Simulation summary

r²SCAN molecular dynamics predicts that the recoil ejection of CuO from the surface of O-modified Cu(111) (1.5 O nm⁻² added to the bare surface) (single trajectory, E_recoil = 7.744 eV, whole-group kick of CuO (shared ligands counted) outward along the surface normal, 9 Cu-Cu + 2 O-Cu anchoring bonds, Cu depth 1.09 Å below the highest atom, 0.66 nm² cell at 0 K) has a magnetic moment within the CuO's atomic spheres (at 129.76 fs) of 0.00 μB and a magnetic moment within the CuO's atomic spheres (at 176.45 fs) of 0.70 μB.